Formula, Space group, Case, measured, Method, Remark, Result
AlBN2(11-20), "P3m1, #156", 8.6 Å film, -, LAK, doubtful: it includes the strain energy of another functional's geometry, surface energy 1.02 J/m²
NbAs, I41md, "(100) surface, 6.9 Å film", -, DFT (PBEsol), -, mean distance to the nearest neighbour 2.541 Å; distance between the film's outermost nuclei 5.561 Å; shortest distance between two atoms 2.466 Å
GaAl3N4, Cm, "(010) surface, 7.8 Å film", -, DFT-LDA, -, electron affinity 3.48 eV
Sc2TaNbO8, C222, -, -, MS2, -, calculated band gap 2.56 eV
TaWN2(0 1 0), "Pmc2_1, #26", 17.5 Å film, -, DFT (PBE), -, density of states within about 0.2 eV of the Fermi level 0.419 states/eV per atom
C, Fd-3m, "(110) surface, 8.8 Å film, hydrogen-capped", "bulk C (diamond, Fd-3m): band gap = 5.5 eV (300 K)", PBE0@PBE, -, calculated band gap 3.50 eV
MgMnGe(0 0 1), "P4/nmm, #129", 12.9 Å film, -, DFT (PBE), -, calculated band gap 0.00 eV
Ruddlesden–Popper KLaTiO4(1 0 0), -, 7.6 Å film, -, r2SCAN meta-GGA, -, electron affinity 1.45 eV
InGaSb2(0 1 0), "Cm, #8", 8.5 Å film, -, DFT (PBEsol), -, mean distance to the nearest neighbour 2.857 Å; distance between the film's outermost nuclei 6.141 Å; shortest distance between two atoms 2.768 Å
LCO(11-20), "P6_3mc, #186", 5.7 Å film, -, DFT (PBE), -, surface energy 1.84 J/m²
CoNi4Al2Si3, "Amm2, #38", "Ag_Ni center (next to 2 Al, 6 Ni and 6 Si), 12.5% Ag", -, r2SCAN meta-GGA, -, lattice constant a 2.778 Å; lattice constant b 4.078 Å; lattice constant c 20.43 Å; mean distance from the doped site to its 14 nearest neighbours 2.676 Å; change in volume per atom 5.035 %
ScInN2, "R-3m, #166", -, -, r2SCAN meta-GGA, -, lattice constant a 3.253 Å; lattice constant c 31.61 Å